DFT results

formula, symmetry, functional, formation energy from the elements [eV/atom]
intermetallic Zr11Ni4Au9, No. 65, r2SCAN, -0.58
Mg8PdAg2, C2/m, r2SCAN, -0.21
rubidium praseodymium promethium sulfide Rb3Pr2PmS6, No. 12, r2SCAN+rVV10, -2.13
SiTe, No. 164, r2SCAN+rVV10, 0.05
intermetallic CaAg2Bi2, No. 63, r2SCAN+rVV10, -0.34
Pd8Sn2Te, I4/mmm, r2SCAN, -0.43
intermetallic Co2Ni4Rh3, No. 2, r2SCAN, 0.01
C8H9CuF8N4Sb, No. 129, r2SCAN+rVV10, -0.81
lanthanum cobalt aluminum germanide La2Co4AlGe3, No. 115, r2SCAN, -0.43
calcium nickel tin silicide Ca2Ni4SnSi, No. 164, r2SCAN, -0.38
RbKTeF6, No. 143, r2SCAN, -2.64
Mn2InO5, Pbam, r2SCAN+U, -1.94
Mo2O4(PO4), No. 19, r2SCAN+U, -2.10
thallium hafnium sulfide Tl4HfS4, No. 2, r2SCAN+rVV10, -0.94
intermetallic ZrVRu, No. 74, r2SCAN, -0.44
Na2RaU2O7, I4/mmm, r2SCAN+U, -3.12